DFT results

With TASK, we obtain for interstitial Cu atom in the vicinity of the a-HfO$_{2}$/a-In$_{3}$GaZn$_{2}$O$_{8}$ interface (0.5 Å from interface 2 in the amorphous In$_{3}$GaZn$_{2}$O$_{8}$ layer, with 4 O and 1 Zn nearest neighbors at charge +3 versus 2 O and 1 Zn at charge +1) (remark: one site in one model; the glass itself may hold the carrier; includes a wider rearrangement of the stack; not converged with the cell's size) a (+3/+2) charge transition level above the a-In$_{3}$GaZn$_{2}$O$_{8}$ VBM of 0.17 eV.